DFT results

* gamma-CsPbI₃ (space group Pnma), +0.5% biaxial strain in the (001) plane: PBEsol+D3 calculated band gap 2.5 eV
* H2InI5 (space group P1): PBEsol+D3(BJ) volume 31 Å³ per atom
* TeOBr₂I₂ (space group C2/m): rVV10 bulk modulus 25 GPa
* Mn₂Co₃Al (space group Cmmm), +2.25% biaxial strain in the (100) plane, other dimensions held: WC net moment 1.3 μB per atom
* Mg2Pb2SeTe3 (space group P-4m2): r2SCANh calculated smallest direct gap 1.973 eV
* Au₂ZnSiS₄ (space group I4̄2m): HSE mean electron mass 0.18 electron masses
* InSnSe3 (space group P-31m): rVV10 (remark: without LO-TO splitting) top optical phonon 216 cm⁻¹
* Mo₃RuCN₃ (space group Pm): HSE calculated band gap 0.0 eV
* Zr₂Cu₃In₂ (space group R3̄m): GGA-PBEsol elastic constant C33 142.2 GPa, elastic constant C44 23.38 GPa, Poisson's ratio (Hill average) 0.380, longitudinal speed of sound in a polycrystal 4.226 km/s, transverse speed of sound in a polycrystal 1.862 km/s, elastic Debye temperature 238.6 K
* InGeGaTe₃ (space group I4mm), -1% biaxial strain in the (100) plane: GGA-PBEsol volume 27 Å³ per atom
* SrO₂ (space group Cmcm), +2.25% uniaxial strain along [001]: GW (G0W0 from HSE06) calculated smallest direct gap 6.273 eV
* TaNb₂HfC₄ (space group P3m1): BEEF-vdW volume 14 Å³ per atom